{"compound": "(100) BaGa2Si2 surface", "space_group": "Cmcm", "system": "8.5-Å-thick slab", "method": "PBEsol", "D(E) averaged from about 0.2 eV below to about 0.2 eV above EF [states/eV per atom]": 0.310}
{"compound": "CdZn5O6", "space_group": "Cm", "method": "PBEsol", "electron effective mass [m_e]": 0.09}
{"compound": "Ta2Nb2As7P", "space_group": "P1", "method": "PET-OMat-S (machine-learned potential)", "Voigt–Reuss–Hill shear modulus [GPa]": 78.19, "Hill-averaged Young's modulus [GPa]": 192.4, "highest Gamma-point phonon wavenumber of the calculated cell [cm⁻¹]": 304.3, "formation energy referenced to the Cm phases of TaNbAs4 and TaNbP4 [meV/atom]": 10.17, "Poisson's ratio (Voigt–Reuss–Hill average)": 0.230, "polycrystalline longitudinal sound velocity [km s⁻¹]": 5.148}
{"compound": "(11-20) CuFeSb surface", "space_group": "R3m", "system": "8.1-Å-thick slab", "method": "SOGGA", "remark": "doubtful: it includes the strain energy of another functional's geometry", "specific surface energy [J m⁻²]": 1.38}
{"compound": "La3In4Ge", "space_group": "I4/mcm", "system": "neutral In-on-La antisite defect (InLa) (10-fold site), simulation box of 32 atoms", "method": "r2SCAN", "mean outward displacement of first-shell atoms from the defect site [Å]": -0.127, "maximum host-atom displacement [Å]": 1.014}
{"compound": "Ba2Ag", "system": "(100) film, about 12 Å thick", "method": "AM05", "work function φ [eV]": 1.34}
{"compound": "Hf2SnGeO8", "space_group": "Pmmm", "method": "GW (G₀W₀@r²SCAN)", "calculated largest Eg near the Fermi energy [eV]": 3.590, "calculated gap between the highest occupied and lowest unoccupied levels [eV]": 3.590}
{"compound": "SrFe2P4", "space_group": "I4/mmm", "system": "neutral P-on-Fe antisite defect (PFe), simulation box of 28 atoms", "method": "HSE06", "D(E) averaged from about 0.4 eV below to about 0.4 eV above EF [states/eV per atom]": 0.339}
{"compound": "Fe3Pt2Pd", "system": "(101) film, about 10 Å thick ({301} on the underlying tetragonal axes), with Mn for the outermost Pt", "method": "HSE06", "D(E) averaged from about 0.2 eV below to about 0.2 eV above EF [states/eV per atom]": 0.381, "spin polarisation in the vicinity of the Fermi level [%]": -36.06, "largest local magnetic moment (spin contribution) [μB]": 4.209}
{"compound": "(100) Mg4NiO5 surface", "space_group": "C2/m", "system": "4.3-Å-thick slab", "method": "PBEsol", "largest local magnetic moment (spin contribution) [μB]": 0.834}
{"compound": "(001) marcasite-type NiSe2 surface", "system": "3.6-Å-thick slab", "method": "PBEsol", "specific surface energy [J m⁻²]": 0.46}
{"compound": "(10-11) Cu2SnP2 surface", "space_group": "P-3m1", "system": "11.8-Å-thick slab", "method": "PBEsol", "specific surface energy [J m⁻²]": 0.59}